First-principles data

cubic CaF2 (space group Fm-3m, #225), point defect As_i, in the growth that favours it most, with chemical potentials relative to the elements of 0 eV for As by r2SCAN with HSE06 band edges (remark: a lower state may be missing; not checked against measurements) => formation energy in the +2 charge state with the Fermi level at the valence band maximum -3.50 eV, formation energy in the +1 charge state with the Fermi level at the valence band maximum 1.22 eV, formation energy in the 0 charge state with the Fermi level at the valence band maximum 7.24 eV, formation energy in the -1 charge state with the Fermi level at the valence band maximum 13.30 eV, formation energy in the -3 charge state with the Fermi level at the valence band maximum 27.52 eV, defect formation energy at mid-gap 5.94 eV
surface reaction C2H5* → C2H4* + H* on the Si-terminated MnP-type RhSi(011) surface (axes b < a < c) by rev-vdW-DF2 => C-H separation at the saddle point for the dissociating bond 1.72 Å, ν_imag of the transition state (magnitude, slab frozen) 601 cm^-1, q_ads(TS), net Bader charge -0.61 e, ZPE(TS) − ZPE(reactant state) -0.17 eV